DFT results

PBEsol gives tantalum nitride (TaN) in P-6m2, no. 187 (cell parameters taken from WN) a density of states within about 0.2 eV of the Fermi level of 0.033 states/eV per atom.